Computed values

With LDA, we obtain for a substitutional ruthenium impurity at the iridium site (site 2 of 2) in Zr₄MoIr₃ in I4/mmm, #139 (1 in 12) a N(E) within ~0.4 eV of E_F of 0.507 states/eV per atom.
With r²SCAN, we obtain for La₃Mn₂Sb₃O₁₄ in R-3m, #166 an average volume per atom of 13 A^3/atom.
Calculations on TaRuRhGa in I-4m2, #119 with GGA-PBEsol yield a frequency of the lowest Γ-point optical mode (negative values denote imaginary frequencies) of 127.5 cm⁻¹.
With GGA-PBEsol, we obtain for the neutral hydrogen interstitial in BaOsBiO₆ in P312, #149 (27-atom cell, from the pure elements) an E_form of 1.1 eV.
In experiments on bulk LiCl (phase not stated), the band gap is 9.4 eV (minimum gap). With HSE06, we obtain for a LiCl(11-20) slab in P6₃/mmc, #194 (10.6 Å film) a theoretical band-gap energy of 7.4 eV.
Calculations on a (001) film of V2W5 (about 14 Å thick ({310} on the underlying cubic axes), with Ta for the outermost W) with HSE06 yield a work function Φ of 3.7 eV.
Calculations on a neutral zinc vacancy defect (site 2 of 5) in MgZn₅S₅Te in P3m1, #156 (48-atom cell, from the pure elements) with GGA-PBEsol (remark: doubtful) yield an E_form of 2.7 eV.
With r²SCAN+D3(BJ), we obtain for AlGaTeSe₄ in I-4, #82 an average volume per atom of 26 A^3/atom.
Calculations on a neutral oxygen vacancy defect in Cs₅AgO₂Te in P4/mmm, #123 (36-atom cell, from the pure elements) with HSE06 (remark: doubtful: it includes the strain energy of another functional's geometry) yield an E_form of 3.2 eV.
With rVV10, we obtain for HfMn₂Al₄ in I4/mmm, #139 an average volume per atom of 15 A^3/atom.
Calculations on the (110) surface of V3Ru in Fm-3m (8.4 Å film) with HSE06 yield a N(E) within ~0.2 eV of E_F of 0.711 states/eV per atom.
With MACE-MPA-0 (machine-learned potential), we obtain for PtIn₄Ga in P4/mmm, #123 a G_H of 19.05 GPa, an E_Hill of 50.92 GPa, a C11 of 76.88 GPa, a C12 of 41.31 GPa, a C13 of 38.21 GPa and a C33 of 78.48 GPa.
With PET-OMAD-S (machine-learned potential), we obtain for a MgTi₂Mo(110) slab in P4/mmm, #123 (11.4 Å film) a surface energy σ of 1.7 J/m^2.
With r²SCAN, we obtain for MnFePt₂Ni₈ in C2/m, #12 a magnetic moment per atom of 1.1 μB per atom.
Calculations on a EuHBr(100) slab in P4/nmm, #129 (6.1 Å film) with GGA-PBEsol yield an electron affinity of 2.0 eV.
With r²SCAN, we obtain for an Au₄In₂Sb(10-11) slab in R-3m, #166 (9.4 Å film) a work function Φ of 4.6 eV.
With r²SCAN, we obtain for WRu₃Si₂ in P4/mmm, #123 a N(E) within ~0.4 eV of E_F of 0.397 states/eV per atom.
Calculations on a substitutional bismuth impurity at the tellurium site in InTeS in Cmcm, #63 (1 in 12) with HSE06 yield an energy of substitution of 0.4 eV.
With HSE06, we obtain for a substitutional germanium impurity at the bismuth site (4-fold site) in Ba₂Pd₄SbBi₃ in C222, #21 (1 in 9) an energy of substitution of 0.0 eV.
With r²SCAN, we obtain for a TiTaNi₂Si₂(010) slab in Amm2, #38 (7.9 Å film) a surface energy σ of 2.1 J/m^2.
Calculations on an InGa₃AsSb₃(11-20) slab in R3m, #160 (4.3 Å film) with r²SCAN yield a mean NN distance of 2.558 Å, a film thickness measured between the outermost atomic centers of 3.189 Å and a shortest interatomic distance d_min of 2.398 Å.
With HISS, we obtain for a neutral bromine vacancy defect in a sheet of ZrSHBr (48-atom cell) (remark: doubtful) a theoretical maximum bandgap in the neighbourhood of the Fermi energy of 1.273 eV.
With N12, we obtain for TiVInC in P63mc (remark: doubtful: it includes the strain energy of another functional's geometry) a ΔH_f of -0.6 eV per atom.
Calculations on Ge substituting for B (site 2 of 2) in CuB4O7 in Cmcm (1 in 16) with GGA-PBEsol yield a total spin magnetic moment of the cell of 3 μ_B and a largest atomic spin magnetic moment of 0.542 μ_B.